DFT results

At the PBEsol level, MnNiCu2 (space group I4/mmm, No. 139) (constrained to the MnPtCu2 lattice) shows a theoretical electronic band gap of 0.00 eV.
At the DD-r2SCANH level, HfSeH2 (space group R3m, No. 160) (under biaxial strain of -1.5% in the (0001) plane) shows a theoretical electronic band gap of 1.04 eV.
At the PBEsol+SOC level, NiIn2 (space group I4/mcm, No. 140) shows a theoretical electronic band gap of 0.00 eV.
According to PBEsol, La2PtAg (space group P4/mmm) (on the lattice of Y2PtAg) has a theoretical electronic band gap of 0.00 eV.
According to HSE06, PbSnSSe (space group R3m, No. 160) (-0.8% [1-100] uniaxial strain) has a theoretical electronic band gap of 0.34 eV.
According to HSEsol, Cs2SrMnI2Br4 (space group I4/mmm, No. 139) has a theoretical electronic band gap of 4.45 eV.
At the r2SCAN level, ZrRu2In (space group Fm-3m) shows a theoretical electronic band gap of 0.00 eV.
At the PBEsol level, Na3CdH5 (space group I4/mcm, No. 140) shows a theoretical electronic band gap of 2.91 eV.